First-principles data

uncovered (0001) face of ruthenium, C atom (bonded to 3 C and Ru; one of 2 alike) of intact adsorbed tricarbonyl(2,3-dimethylbutadiene)ruthenium, coverage 0.99 per nm² by r2SCAN ΔSCF on r2SCAN+rVV10 geometries (remark: not checked against measurements; at best metastable, as a reacted form is lower; a charge-transfer final state, so the main line may lie higher) => core-level C 1s binding-energy shift (relative to C bonded to 3 C and Ru in gaseous Ru(dmbd)(CO)3, after adding the adsorbate-free surface's work function) -1.17 eV, final-state (screening) part of the C 1s shift (relative to C bonded to 3 C and Ru in gaseous Ru(dmbd)(CO)3, after adding the adsorbate-free surface's work function) -1.91 eV
2L-HfS₂ (antiparallel, AbC AcB → AbC BaC sliding), under a vertical pressure of 4 GPa, sites lettered from the bottom, anions in capitals by r2SCAN+rVV10 (remark: this method missed its lab check) => width of a shear domain wall (Frenkel-Kontorova model) 2.95 nm
amorphous SiO₂ surface carrying 4.1 × 10¹⁴ OH/cm², band of the antisymmetric deformation of CH3 bonded to O (4 modes per cell) at the reacting site after the step O-H* + Si(nPr)(OMe)3 → O-Si(nPr)(OMe)2* + MeOH, 1.5 nm² cell by r2SCAN+rVV10 (remark: such values missed their lab check in r2SCAN+rVV10; one small patch, and a learned potential made the glass; the product may have lower forms) => harmonic wavenumber of the band's lowest mode 1484 cm-1, harmonic wavenumber of the band's highest mode 1500 cm-1
gas-phase reaction RuF3 + NH3 → RuF2(NH2) + HF by transition-state theory on ωB97M-V//PBE0-D3(BJ) (remark: not checked against measurements; the saddle lies below the separated products; unsure, as CCSD(T) disagrees; a ground state's spin is unsure; the reactants first form a complex; the products need a change of spin; the barrier from the reactants' complex may be much higher) => log10 of the rate per molecule in s⁻¹ under 100 Pa of the co-reactant (300 °C) 6.2, log10 of the rate per molecule in s⁻¹ under 100 Pa of the co-reactant (400 °C) 5.6
monoclinic hafnia, Tiᵢ, charge +3, spin 1/2, about C1 symmetry, nucleus: Hf with 7 O at 2.00 to 2.29 Å, 3.17 Å from the atom with the most spin by r2SCAN on HSE06 geometries => net spin on the atom (in its Voronoi cell) 0.007 electrons
cobalt (P6₃/mmc, hexagonal), brittle cleavage along a (0001) sheet of As solutes occupying Co lattice sites, 4.78 As per nm² or 1 per 4 primitive cells of the plane, neutral cell, cut between atomic planes 1.98 Å apart by DFT (PBEsol) (remark: not checked against measurements) => change in the rigid work of separation per As atom (from the pure crystal's) -1.36 eV, peak traction (in rigid separation) 30.2 GPa, relative change in the peak traction (from the pure crystal's) -16.8 %
*CH₃C(CH₂)N + *O → *CH₃C(CH)N + *OH on Mo(321) by rev-vdW-DF2 (remark: this method missed its lab check) => activation barrier from the separately adsorbed reactants 1.18 eV
Sn_Mo+V_S defect complex in free-standing 2H-MoS₂ single layer by rev-vdW-DF2 (remark: not checked against measurements) => binding energy (positive if they attract) (between neutral defects) 1.29 eV
an isolated pair of neutral Zn and Te atoms, lowest electronic state found, classical scattering by the repulsive part of the potential, by centre-of-mass energy by scalar-relativistic LDA (remark: not checked against measurements) => momentum-transfer cross section (at 100 eV) 4.36 Å², momentum-transfer cross section (at 300 eV) 2.83 Å², momentum-transfer cross section (at 1000 eV) 1.59 Å², momentum-transfer cross section (at 3000 eV) 0.839 Å²
RuCp2 adsorbed on Si0.5Ge0.5(100), with OH on each dimer's Si and H on its Ge, on alternate sides of the row, coverage 0.82 per nm², intact by r2SCAN+rVV10 (remark: one random arrangement of the alloy) => deformation energy of the surface 0.10 eV, deformation energy of the adsorbate 0.01 eV, interaction energy of the deformed adsorbate and surface -0.95 eV, nonlocal dispersion term of the adsorption energy -0.46 eV
As1 Ge1 Se1 (Pnna, orthorhombic), Cuᵢ by hybrid DFT (HSE06) => distance from the Cu atom to its nearest neighbour, Se (charge +1) 2.37 Å, distance from the Cu atom to its nearest neighbour, Se (charge -1) 2.37 Å
monoclinic zirconium dioxide, Nᵢ, charge -2, spin 1/2, about C1 symmetry, nucleus: O with 4 Zr at 2.14 to 2.28 Å, 2.89 Å from the atom with the most spin by hybrid DFT (HSE06) (remark: this charge is never the stable one) => net p spin on the atom (in its PAW sphere) 0.006 electrons
gaseous SiMe(NH2)2, name: diamido(methyl)silicon by binary-encounter-Bethe (BEB) theory on Hartree-Fock orbitals with an ωB97M-V threshold (remark: not checked against measurements) => peak total electron-impact ionization cross section 11.5 Å², electron energy at the peak of the ionization cross section 72 eV
dissociative ionization of gaseous C₂H₅Br into CH₂BrCH₂ + H⁺ + 2 e⁻ by electron impact, parent molecule: bromoethane by PBE0-D3(BJ)//ωB97X-D3(BJ) => thermochemical threshold energy at 0 K 17.69 eV
non-crystalline Ga-Zn oxide of metal composition Ga:Zn = 1:1, Ga atom (with a share of the trapped electrons; neighbours O at 1.86, 1.87 and 2.01 Å; nearest metal Ga at 2.38 Å; 4.33 Å from the defect) at an O vacancy holding one H (charge -1; as H on metal; the missing O was bonded to 3 Ga; nearest metals Ga at 1.8 Å, Ga at 1.9 Å, Ga at 2.3 Å, Zn at 3.1 Å and Zn at 3.2 Å) by LAK on r2SCAN geometries (remark: such values missed their lab check; a learned potential made the glass; metals trap two of the electrons, and in HSE06 such forms are almost never as stable as charge +1; the sign means little, as η is near 1) => quadrupole coupling C_Q of ⁷¹Ga 30.2 MHz, field-gradient asymmetry η 0.93
4H-SiC (P63mc), Er on C's site, 4H polytype, quasi-cubic (k) C site, charge +2, 1 unpaired electron, Er relaxed off the site, no free-carrier scattering, 1e20 defects/cm³, 300 K, relaxation-time approximation by PBEsol (partly with r2SCAN force constants) + T-matrix and Boltzmann transport (remark: the same calculation in r2SCAN missed its lab check on dopants that give free carriers; the defect's scattering is probably a little low; leaves out scattering by the defect's spin or reorientation; from a small supercell, whose images affect the defect strongly) => phonon frequency (below which 50% of the heat is carried) 4.3 THz, phonon mean free path (below which 50% of the heat is carried) 67 nm
Ni1 Sb1 Zr1 (Pnma, orthorhombic), r2SCAN structure, axes b < a < c by LAK + Boltzmann transport with a constant mean free path (remark: the same calculation in r2SCAN missed its lab check) => ordinary weak-field Hall coefficient at 295 K (negative if electron-like) (field along a) 5.75 ×10⁻¹⁰ m³/C, ordinary weak-field Hall coefficient at 295 K (negative if electron-like) (field along b) 3.84 ×10⁻¹⁰ m³/C, ordinary weak-field Hall coefficient at 295 K (negative if electron-like) (field along c) 1.67 ×10⁻¹⁰ m³/C, ordinary weak-field Hall coefficient at 295 K (negative if electron-like) (averaged over directions) 3.75 ×10⁻¹⁰ m³/C
CHCHCO_ads on copper (111) by r2SCAN+rVV10//rev-vdW-DF2 (remark: the same calculation in rev-vdW-DF2 missed its lab check) => formation energy (against CH4(g), H2O(g) and H2(g)) 5.53 eV
α-Al₂O₃ (surface orientation (0001), no adsorbates), ordered monolayer of the amine C18H39N (R-NH2 → RNH2*, R = octadecyl), 2.56 molecules per nm², 1 per cell by BEEF-vdW on rev-vdW-DF2 geometries (remark: not checked against measurements) => reaction energy per molecule (from the uncoated surface and the gas, negative if favourable) -2.79 eV
beta-gallium(III) oxide, Ir_Ga, on the 4i site with 6 O neighbours at a mean 2.00 Å, with the pure elements as reservoirs by r2SCAN with HSE06 band edges (remark: not checked against measurements) => formation energy with Fermi level in mid gap 3.52 eV, most stable charge with Fermi level in mid gap 1 e
diamond cubic silicon, Cᵢ–Sn_Si complex, charge -1, spin 1/2, about Cs symmetry, nucleus: Si with 4 Si at 2.35 to 2.36 Å, 4.17 Å from the atom with the most spin by PBEsol on HSE06 geometries (remark: probably depends on the cell's size; the isotropic part lacks core polarization) => isotropic ²⁹Si hyperfine coupling a -29.5 MHz, axial ²⁹Si hyperfine coupling b (A∥ = a + 2b) -0.14 MHz
amorphous oxide with a metal composition of In:Ga:Zn = 2:1:2, H atom (of a hydroxyl; nearest O at 0.985 and 1.82 Å; its O has Zn at 2.11 Å (which has 4 O), In at 2.28 Å (5 O), In at 2.46 Å (5 O)) at an O vacancy holding two H (charge +2; as one H on metal and a hydroxyl; the missing O was bonded to 1 In, 1 Ga and 2 Zn; nearest metals Zn at 1.8 Å, Zn at 2.0 Å, Ga at 2.2 Å, In at 2.9 Å and Zn at 3.3 Å) by LAK on r2SCAN geometries (remark: such values missed their lab check, which had only other elements; a learned potential made the glass) => quadrupole coupling C_Q of ²H 0.234 MHz, field-gradient asymmetry η 0.04
rock-salt TiC (Fm-3m), Fe on Ti's site by DFT (PBEsol) (remark: not checked against measurements) => change in formation energy at a hydrostatic volume change of -1.5% -96 meV, change in formation energy at a hydrostatic volume change of +1.5% 91 meV, change in formation energy at -2% biaxial strain in the (001) plane -217 meV, change in formation energy at +2% biaxial strain in the (001) plane 171 meV, change in formation energy at -1% strain under uniaxial stress along [100] -42 meV, change in formation energy at +1% strain under uniaxial stress along [100] 37 meV
loss of one O atom from adsorbed OSiO to the surface, forming SiO* and O*, on Si-terminated NiSi₂(111) by r2SCAN+rVV10//rev-vdW-DF2 (remark: the same calculation in rev-vdW-DF2 missed its lab check) => activation barrier from the adsorbed reactant 2.28 eV
amorphous In-Ga-Zn oxide (In:Ga:Zn = 1:1:2), O atom (bonded to 1 In, 1 Ga and 2 Zn; 3.23 Å from the defect) at an O vacancy (charge +2; the missing O was bonded to 1 In, 1 Ga and 2 Zn; nearest metals Zn at 2.4 Å, Zn at 2.4 Å, Ga at 2.6 Å, Zn at 3.3 Å and Ga at 3.4 Å) by LAK on r2SCAN geometries (remark: such values missed their lab check; a learned potential made the glass; includes a lasting rearrangement of the glass) => quadrupole coupling C_Q of ¹⁷O 2.82 MHz
low-density amorphous InGaZnO₄ (4.75 g/cm³), In atom (bonded to 6 O at 2.15 to 2.32 Å), defect-free, quenched sample 7 by DFT (r2SCAN) (remark: such values missed their lab check, which had only other elements; a learned potential made the glass) => quadrupole coupling C_Q of ¹¹⁵In -151 MHz, field-gradient asymmetry η 0.34
amorphous oxide with a metal composition of In:Ga:Zn = 5:1:6, O atom (neighbours Ga at 1.86 Å (which has 4 O), Zn at 1.99 Å (4 O), Zn at 2.00 Å (5 O), In at 2.42 Å (6 O); 2.08 Å from the defect) at an O vacancy (charge +2; the missing O was bonded to 2 In and 2 Zn; nearest metals Zn at 2.3 Å, In at 2.4 Å, Zn at 2.5 Å, In at 2.6 Å and Zn at 3.0 Å) by LAK ΔSCF on r2SCAN geometries (remark: not checked against measurements; a learned potential made the glass; without the cell's charged background, about 0.2 eV higher per unit of positive charge) => core-level O 1s binding-energy shift (relative to its element's mean in the defect-free film) 0.55 eV
Ti(OiPr)4 adsorbed on Ge(100)-(2×1), with one H on each dimer atom, coverage 0.39 per nm², intact by r2SCAN+rVV10 (remark: not checked against measurements) => adsorption energy (negative if bound) -0.74 eV
reaction Co(CO)2* → Co(CO)* + CO* on Co/Si-terminated CoSi(100) precovered with 8.5 SiCl per nm², 1.17 nm² cell by optB88-vdW//rev-vdW-DF2 (remark: the same calculation in rev-vdW-DF2 missed its lab check on clean surfaces' barriers; the layer rearranges into a higher form than its reference, and a lower one may exist; the search may have missed a lower arrangement of the layer; only an estimate, as no saddle converged; the clean surface's value is doubtful) => energy of the transition state less that on the clean surface, both relative to the gas 0.83 eV
second transition state in the aqueous cleavage of the Si-O bond of Si(CH3)(OH)2-OSiH3 (a cluster model of a low-k organosilicate) by water, 3 further explicit waters, in pure water, associative path; at this point: Si-O breaks and H transfer by ωB97M-V/SMD//B3LYP-D4 => Si-O Wiberg bond order (bond to the leaving group) 0.39, intrinsic atomic orbital charge on the central Si 1.77 e, intrinsic atomic orbital charge on the leaving O -0.93 e
reaction AlH(acac)* → Al(acac)* + H* on Al-terminated θ-CuAl2(001), acac: acetylacetonate by harmonic transition-state theory on optB88-vdW//rev-vdW-DF2 (remark: the same calculation in rev-vdW-DF2 missed its lab check on barriers; the surface itself rearranges) => log10 of the forward rate constant in s⁻¹ (200 °C) 1.8, log10 of the forward rate constant in s⁻¹ (300 °C) 3.8, log10 of the forward rate constant in s⁻¹ (400 °C) 5.2, log10 of the backward rate constant in s⁻¹ (300 °C, per site at unit coverages) 9.1
aqueous cleavage of the Si-O bond of SiF3-OSO2OH (a cluster model of SiO2 in sulfuric acid) by HF, 3 further explicit waters, etchant at 1 mol/L, associative path by ωB97M-V/SMD//B3LYP-D4 (remark: this method missed its lab check; no saddle was found, so a constrained structure stands in for it) => Gibbs energy of the second transition state relative to the separated reactants (Si-O breaks and H transfer, 25 °C) -52.1 kJ/mol